scalar-relativistic r²SCAN gives a free pair of neutral sodium and tin atoms (lowest electronic state found, spin-unrestricted) a number of spin-up minus spin-down electrons with the atoms 0.6 Å apart of 1, a number of spin-up minus spin-down electrons with the atoms 0.7 Å apart of 1, a number of spin-up minus spin-down electrons with the atoms 0.8 Å apart of 1, a number of spin-up minus spin-down electrons with the atoms 0.9 Å apart of 1, a number of spin-up minus spin-down electrons with the atoms 1 Å apart of 1 and a number of spin-up minus spin-down electrons with the atoms 1.1 Å apart of 3.
scalar-relativistic Hartree-Fock gives a free pair of neutral chromium and indium atoms (lowest electronic state found, spin-unrestricted) (remark: unlike r2SCAN's) a number of spin-up minus spin-down electrons with the atoms 1.2 Å apart of 7, a number of spin-up minus spin-down electrons with the atoms 1.3 Å apart of 7, a number of spin-up minus spin-down electrons with the atoms 1.4 Å apart of 7, a number of spin-up minus spin-down electrons with the atoms 1.5 Å apart of 7, a number of spin-up minus spin-down electrons with the atoms 1.6 Å apart of 7 and a number of spin-up minus spin-down electrons with the atoms 1.8 Å apart of 7.
scalar-relativistic r²SCAN gives a free pair of neutral manganese and strontium atoms (lowest electronic state found, spin-unrestricted) a number of spin-up minus spin-down electrons with the atoms 0.6 Å apart of 1, a number of spin-up minus spin-down electrons with the atoms 0.7 Å apart of 1, a number of spin-up minus spin-down electrons with the atoms 0.8 Å apart of 1, a number of spin-up minus spin-down electrons with the atoms 0.9 Å apart of 1, a number of spin-up minus spin-down electrons with the atoms 1 Å apart of 1 and a number of spin-up minus spin-down electrons with the atoms 1.1 Å apart of 1.
scalar-relativistic r²SCAN predicts that a free pair of neutral rubidium and tantalum atoms (lowest electronic state found, spin-unrestricted) has a number of spin-up minus spin-down electrons with the atoms 0.8 Å apart of 2, a number of spin-up minus spin-down electrons with the atoms 0.9 Å apart of 2, a number of spin-up minus spin-down electrons with the atoms 1 Å apart of 2, a number of spin-up minus spin-down electrons with the atoms 1.1 Å apart of 0.00, a number of spin-up minus spin-down electrons with the atoms 1.2 Å apart of 0.00 and a number of spin-up minus spin-down electrons with the atoms 1.3 Å apart of 4.